Calculated properties

DFT (PBEsol) run on Rb₂ReCl₆ (Fm-3m) finished: volume = 27.2 Å³ per atom
PET-OMat-S (machine-learned potential) run on Fe3CoPdIr (P3m1) (remark: without LO-TO splitting) finished: highest zone-center phonon frequency = 241 cm⁻¹
MACE-MPA-0 (machine-learned potential) run on FeNi₃S₄ (P-43m) finished: bulk modulus = 58 GPa
DFT (r2SCAN) run on Zn₂Cd₂S₂SeTe (Ama2) finished: onset of strong absorption (10 per μm) = 2.965 eV, reflectance at 589 nm = 21.60 %, refractive index at 589 nm = 2.730, extinction coefficient at 589 nm = 0.127, refractive index at 193 nm = 1.946, extinction coefficient at 193 nm = 1.919
DFT (LDA) run on CdBe₄S₂Se₃ (Imm2) finished: calculated band gap = 2.13 eV
HISS run on MoAl₈ (I4/mmm) finished: calculated band gap = 0.00 eV
SevenNet-0 (machine-learned potential) run on La2NiP (Pnma) finished: formation energy = -0.91 eV per atom
DFT (LDA) run on CrCo (P4/mmm) finished: density of states within about 0.2 eV of the Fermi level = 0.753 states/eV per atom, mean Fermi velocity = 4.203 10⁵ m/s
PET-MAD-S 1.6 (machine-learned potential) run on InGa3AlSb5 (Cm), +3% uniaxial strain along [1-100] finished: volume = 30.7 Å³ per atom
DFT (r2SCAN) run on Fr₂NiH₄ (I4/mmm) finished: formation energy = -0.21 eV per atom
DFT (r2SCAN) run on Sc₆Fe₃Zn₃BC₂ (C2/m) finished: lattice constant a = 9.754 Å, lattice constant b = 6.473 Å, lattice constant c = 7.434 Å, density = 4.836 g/cm³, mean distance to the nearest neighbour = 2.217 Å, β of the conventional cell = 102.1 °
MGGAC run on ErZrBi (P4/nmm), under 6 GPa finished: net magnetic moment = 0.93 μB per atom
vdW-DF3-opt2 run on CaCu₂Al (R-3m) finished: lowest optical phonon at the zone centre (negative if imaginary) = 122.9 cm⁻¹
DFT (PBEsol) run on silver tetracyanoborate (AgBC₄N₄) (P-43m), +1.6% strain applied along the [001] axis finished: mean electron effective mass = 2.78 electron masses
WC run on Ti5Ge2Si3 (P2/m) finished: density of states within about 0.2 eV of the Fermi level = 0.566 states/eV per atom
DFT (LDA) run on Ba₃TaTi₂O₉ (P-3m1) finished: density of states within about 0.4 eV of the Fermi level = 0.213 states/eV per atom
PET-MAD-S 1.6 (machine-learned potential) run on IrHgS₄ (P2/m) finished: formation energy = -0.27 eV per atom
DFT (r2SCAN) run on LaRuSn (P4/nmm) finished: density of states within about 0.2 eV of the Fermi level = 0.948 states/eV per atom
DFT (r2SCAN) run on YRu (P6₃/mmc) finished: density of states within about 0.2 eV of the Fermi level = 0.380 states/eV per atom, mean Fermi velocity = 7.170 10⁵ m/s, shear modulus (Hill average) = 40.24 GPa, Young's modulus (Hill average) = 107.0 GPa, energy relative to the CsCl type structure = 7.91 meV/atom, Poisson's ratio (Hill average) = 0.330
hybrid DFT (HSE06) run on Mg₂Y₃ (P4/mmm), under 3 GPa finished: calculated band gap = 0.00 eV
hybrid DFT (HSE06) run on LiSeO₂F (P2₁/m) finished: calculated band gap = 4.91 eV
r²SCAN+D3(BJ) run on HfSn₃S₈ (P3m1) finished: mean electron effective mass = 0.50 electron masses
SevenNet-l3i5 (machine-learned potential) run on Ni₃Pd₆Sn₂Bi (P3m1) finished: volume = 15.9 Å³ per atom
MGGAC run on C₁₄H₈S₂ (P2₁/c), under 8 GPa finished: mean electron effective mass = 1.22 electron masses